Simulation summary

- Cl4Li2Zn (I-42m, no. 121): DD-RSH-CAM with spin-orbit coupling calculated energy by which the lowest direct gap exceeds the band gap with the DD-RSH-CAM functional 0.00 eV